DFT results

Within mBEEF, Ruddlesden-Popper Ba2SnO4 (space group I4/mmm, tetragonal) (uniaxial [001] strain of +1%, laterally clamped) is found to have an energy relative to the unstrained structure of 0.581 meV atom⁻¹ and a uniaxial stress (tension positive) of 1.696 GPa.